crystal; symmetry; theory; net magnetic moment μ [μB/atom]
B3O12PaTa2; P-1, no. 2; r2SCAN; 0.00
Sn(C2H6)(HF)2F2·2H2O; P1, no. 1; r2SCAN+rVV10; 0.00
CGeRu2Y; Cmcm, no. 63; PBEsol; 0.00
L12 ScGa3; Pm-3m; r2SCAN; 0.00